Simulation summary

With HSE06, we obtain for chalcopyrite As₂MgSn a computed lowest direct bandgap of 1.25 eV, a crystallographic density Dx of 4.40 g/cm^3 and a decomposition energy (negative if stable) of -38 meV per atom. With HSE06, we obtain for chalcopyrite BeP₂Sn a computed lowest direct bandgap of 1.74 eV, a computed band gap with SOC of 1.60 eV, a crystallographic density Dx of 4.00 g/cm^3 and a decomposition energy (negative if stable) of 14 meV per atom. With HSE06, we obtain for GeInTe₃ in P-31m a computed lowest direct bandgap of 1.12 eV. Calculations on CsPN2 in C2/c with HSE06 yield a computed lowest direct bandgap of 4.79 eV.